Simulation summary

Formula	System	Method	Remark	Reaction barrier referenced to the separately adsorbed reactants [eV]
the reaction CH3CH2OH* + I* → CH3CH2O* + HI* on Mo(110)	-	rev-vdW-DF2	this method missed its lab check	1.21
reaction Ru(Me-amd)2(CO)2* + O* → Ru(CH3NC(CH3)NCH2)(Me-amd)(CO)2* + OH* on Ru(10-11)	Me-amd: N,N'-dimethylacetamidinate	RPBE//rev-vdW-DF2	a lower path, on which other bonds change too, may exist	1.48
reaction Cu(P(CH3)3)(Cp)* + H* → Cu(P(CH3)3)* + CpH* on Al-terminated θ-CuAl2(001)	-	rev-vdW-DF2	this method missed its lab check; only an estimate, as no saddle converged	0.21
reaction Ti(N(CH3)2)3(Cp)* + H* → Ti(N(CH3)2)3* + CpH* on Al-terminated γ-TiAl(110)	-	optB88-vdW//rev-vdW-DF2	the same calculation in rev-vdW-DF2 missed its lab check; the program warned about an electronic state; only an estimate, as no saddle converged	1.95
reaction Rh(acac)(CO)2* + O* → Rh(CO)2* + CH3C(O)2CHC(CH3)O* on Rh(111) precovered with 5.1 O per nm²	1.57 nm² cell, acac: acetylacetonate	optB88-vdW//rev-vdW-DF2	the same calculation in rev-vdW-DF2 missed its lab check on clean surfaces' barriers; the barrier may be too low, as DFT didn't follow the whole path; DFT didn't follow the whole path	1.74
Ir(111) surface reaction H* + ZnF* → HF* + Zn*	-	r2SCAN+rVV10//rev-vdW-DF2	the same calculation in rev-vdW-DF2 missed its lab check; the saddle is only one stage's, and another may be higher; DFT didn't follow the whole path; the top lies below the separated reactants or products	0.86
reaction SiH4* + F* → SiH3* + HF* on the W(110) surface	-	r2SCAN+rVV10//rev-vdW-DF2	the same calculation in rev-vdW-DF2 missed its lab check; probably too high; only an estimate, as no saddle converged; the top lies below the separated reactants or products	1.39
reaction Ta(N(CH3)2)5* + H* → Ta(N(CH3)2)4* + HN(CH3)2* on Al-terminated Al3Ta(110)	-	optB88-vdW//rev-vdW-DF2	the same calculation in rev-vdW-DF2 missed its lab check; the saddle is only one stage's, and another may be higher; a lower minimum lies just before the saddle; DFT didn't follow the whole path	0.84
reaction Mo((CH3)3CNH)(NH2)* + H* → Mo(NH2)* + (CH3)3CNH2* on Mo/N-terminated β-Mo2N(001)	-	RPBE//rev-vdW-DF2	the program warned about an electronic state; only an estimate, as no saddle converged	1.64
the reaction CH3CH(CH3)N* + O* → CH3C(CH3)N* + OH* on Cu(111)	-	optB88-vdW//rev-vdW-DF2	the same calculation in rev-vdW-DF2 missed its lab check	0.92
reaction H2* + F* → HF* + H* on Mo/Si-terminated tetragonal MoSi2(110)	-	RPBE//rev-vdW-DF2	-	1.07
reaction N(CH3)2* + NH3* → HN(CH3)2* + NH2* on N-terminated ε-TaN(10-11)	-	RPBE//rev-vdW-DF2	-	1.18